{"formula": "TlAs4O6I", "sg": "P6/mmm, no. 191", "xc": "r²SCAN+rVV10", "mean electron effective mass [m_e]": 0.61}